crystal	symmetry	case	method	remark	result
single In adatom on a clean WC(0001) slab terminated by W	-	-	r2SCAN+rVV10	-	nearest-neighbour distance to W at the saddle point for the most facile hop 2.94 angstrom; hTS of the easiest hop (zero at the clean surface's outermost atom) 2.61 angstrom; QTAIM (Bader) charge at the saddle point of the lowest-barrier hop 0.27 e; magnitude of the adatom's Hirshfeld magnetic moment (spin only) at the easiest hop's transition state 0.00 μ_B
sphalerite (zinc monosulfide)	-	Ge-on-Zn substitution (GeZn), net spin 0 μB at charge +2 and 1 μB at charge +1	HISS	such barriers missed their lab check, and real ones can be far lower	ΔEb for e⁻ capture (Marcus), initial charge state +2 0.24 eV; ΔEb for hole capture, q = +1 (classical, from potential energy curves along the configuration coordinate) 0.46 eV; Eb (Marcus), hole capture, q = +1 0.36 eV
HfSiO4 (hafnium(IV) silicate)	I4_1/amd, No. 141	Sc-on-Hf substitution (ScHf), net spin 1 μB at charge 0 and 0 μB at charge -1	HSE	the same atoms are lower as another defect	(1-/0) CTL above the VBM 0.41 eV; (1-/0) CTL below the CBM 6.83 eV
θ-TaN(0001), with a full layer of NH in the places of the next N	-	band of the antisymmetric Ta-N stretch of NH bonded to three Ta (mixed with the skeletal bend at NH bonded to three Ta; the higher in wavenumber of 2 such; 7 modes per cell), 0.9 nm² cell	GGA-PBEsol	not checked against measurements; this method's intensities are noisy here, and weak ones by twofold or more; an idealized termination	IR band intensity per simulation cell (electric field along the surface normal) 0.0 km/mol
vitreous CaMgSi2O6	-	reaction Mg-O + NH3 → Mg-NH2 + H-O of one molecule with one Mg-O bond, at one 1.96 Å bond picked as typical, with the attacked Mg bonded to 4 O, and the leaving O to 1 Si, 1 Mg and 1 Ca at angles of 104° and 127° to the bond, in the product	r2SCAN+rVV10	a learned potential made the glass; other bonds change too; the attacked bond doesn't fully break	Bader charge on Mg at the site of attack 1.69 e; Bader charge on the leaving O atom -1.52 e; QTAIM charge of the molecule's N atom -1.52 e; Bader charge on the transferred H atom 0.67 e
gaseous GeH3(CF3)	-	name: (trifluoromethyl)germane	binary-encounter-Bethe (BEB) theory on G0W0 levels//ωB97X-D3(BJ)	not checked against measurements	energy of the electron-impact ionisation cross-section maximum 92 eV
cluster of 5 Au atoms on the bare RuAl(110) surface	-	lowest form found, unreacted with the surface	GGA-PBEsol	the same calculation in r2SCAN+rVV10 missed its lab check	energy per atom to break the cluster up completely into isolated adatoms on the surface 0.25 eV; energy per atom above the bulk-metal reference -0.13 eV; Eb/n relative to isolated gas-phase atoms (positive = bound) 3.86 eV; energy required to break up into separate 3- and 2-atom clusters on the surface 0.54 eV
oxygen interstitial in low-density a-InGaZnO4 with a density of 4.75 g cm⁻³	-	at a site where it rests at charge 0 as a peroxide ion, with O bonded to Ga at 1.90 Å, In at 2.28 Å, and O bonded to Zn at 2.15 Å, In at 2.25 Å, In at 2.26 Å, Fermi level at the conduction band minimum, against ½O2	HSE06 (relaxed in HSE06)	a learned potential made the glass; not checked against measurements, and a related check on crystals missed; one site in one model; includes a lasting rearrangement of the glass; a lower form of another sort isn't counted	formation energy of the defect in the -1 charge state 0.03 eV
amorphous In-Ga-Zn oxide (In:Ga:Zn = 2:3:1)	-	O atom (bonded to 1 In and 2 Ga; 2.60 Å from the defect) at interstitial H (charge -1; as H on metal; nearest metals In at 1.7 Å, In at 3.0 Å, Ga at 3.1 Å, Ga at 3.3 Å and Ga at 3.6 Å)	LAK on r2SCAN geometries	such values missed their lab check; a learned potential made the glass; usually not the lowest form at this charge	C_Q (e²qQ/h) of ¹⁷O 5.22 MHz
ZrSiO4 (zirconium(IV) silicate)	I4_1/amd, No. 141	Cr-on-Zr substitution (CrZr)	r2SCAN with HSE06 band edges	such peaks were too low in GaN; this method missed its lab check on levels	luminescence peak if a centre of charge 0 captures an electron radiatively 3.26 eV
a-Si2N2O slab carrying 1.7 NH2, 3.4 OH and 3.4 NH per nm² of surface	-	etch step (*N)(*O)2Si(OH) + H2O(g) + H2O(g) → (*O)2Si(OH)2 + *NH + H2O(g) (H2O breaking the Si-N back bond, with a second H2O as the proton's relay), at the Si that starts bonded to O at 1.62, O at 1.63, O at 1.63 and N at 1.71 Å, whose 1.71 Å bond breaks, 1.18 nm² cell	rev-vdW-DF2//r2SCAN+rVV10	r2SCAN+rVV10 missed its lab check on barriers; a higher saddle may lie on the way; a lower path may exist; its edge-sharing tetrahedra may be unusually reactive; one patch of a glass that a learned potential made; one site of one small amorphous model; the surface is metastable, as it has a lower form	energy barrier from the adsorbed reactants to the transition state 1.82 eV; barrier height relative to the separated reactants 0.33 eV; backward barrier from the surface-bound products 1.19 eV
Ni_ads on free-standing monolayer puckered SnS	-	-	dielectric-dependent range-separated hybrid r2SCAN	the same atoms are lower as another defect; such values missed their lab check	(0/1+) CTL above the VBM 1.33 eV; (0/1+) CTL below the CBM 1.75 eV; CTL (+1/0) w.r.t. vacuum -4.34 eV